{"formula": "ordered Al0.5Ga0.5P", "sg": "P3m1", "xc": "GGA-PBE", "elastic Debye temperature θD [K]": 467.8}